Computed values

Compound, Symmetry, Case, Method, Remark, Result, measured
V3NbC2N2, Pmm2, -, DFT-LDA, -, net spin moment 0.00 μB/atom, -
AgCu2VSe4, P-42m, -, GGA-PBEsol, -, electron effective mass m* 1.62 m_e, -
ZnAgAl2, P4/mmm, -, HSE, -, density of states within about 0.2 eV of the Fermi energy 0.279 states/eV per atom, -
KTlI2, R3m, +4.5% strain applied along the [11-20] axis, SG4, -, "E(ε) − E(0) 2.403 meV/atom; σ (uniaxial, tension positive) 0.402 GPa", -
BaSr3Al8, P3m1, -, rev-vdW-DF2, -, density of states within about 0.4 eV of the Fermi energy 0.494 states/eV per atom, -
VRuRhZn, F-43m, -, r²SCAN, -, V/N 13.2 Å^3/atom, -
InAl2P2As, I-4m2, -, r2SCAN+D4, -, theoretical Eg^dir 2.115 eV, -
Cd2Zn2STe3, P3m1, -, AM05, -, V/N 28.6 Å^3/atom, -
Ba2TlO3Br, P4/nmm, -, r2SCAN+D3(BJ), -, V/N 20.9 Å^3/atom, -
ordered Cd0.75Hg0.25Se, R3m, -, r2SCAN+D3(BJ)-ATM, -, V/N 28.7 Å^3/atom, -
TaAgAl, Imma, -, GGA-PBEsol, without LO-TO splitting, maximum zone-center phonon frequency (no LO-TO splitting) 478 cm-1, -
Fe5Ga, C2/m, -, MN15-L, -, net spin moment 2.25 μB/atom, -
VZr2Se3S3, P1, -, PET-OMat-S (machine-learned potential), doubtful: it includes the strain energy of another functional's geometry, formation enthalpy -1.16 eV atom⁻¹, -
YCuGa5, P4/mmm, -, r²SCAN, -, phonon contribution to the basal-plane electrical resistivity at 300 K 18.71 μΩ cm; c-axis electron-phonon resistivity at 300 K 27.12 μΩ cm; electron-phonon coupling parameter 0.759; electronic mean free path at T = 300 K 5.810 nm, -
ordered Ba0.5Sr0.5Te, P4/mmm, -2% strain applied along the [001] axis, GLLB-SC, -, theoretical Eg^dir 3.221 eV, -
TiTe2, P6_3mc, "biaxial ε∥ = +1.5%, (0001) plane", r2SCAN+D3(BJ), -, cell parameter a 3.819 angstrom; c-axis length 13.30 angstrom; D_calc 5.993 g/cm3; mean NN distance 2.770 angstrom; shortest Te–neighbor distance in the first coordination shell 2.767 angstrom; longest center-to-vertex distance in the Te coordination polyhedron 2.776 angstrom, "unstrained TiTe2 (CdI2 type, P-3m1): density = 6.26 g/cm³ (X-ray diffraction)"